When the etch step (*Ge)(*GeCl)(*Si)SiCl → the surface without it + SiCl2(g) (SiCl2 leaving, with its neighbour's Cl; once the site has reacted with 1 Cl2) on bare (100) surface of Si0.5Ge0.5, p(2×2) reconstructed with tilted dimers (periodic slab with a lateral area of 1.22 nm²) is calculated with rev-vdW-DF2//r2SCAN+rVV10 (remark: r2SCAN+rVV10 missed its lab check on barriers; for the first to leave a perfect terrace; one random arrangement of the alloy; the products lie above the transition state; the saddle covers only part of the step), the activation barrier is 1.36 eV and the overall barrier (largest rise from any state to a later one, desorption included) is 3.68 eV.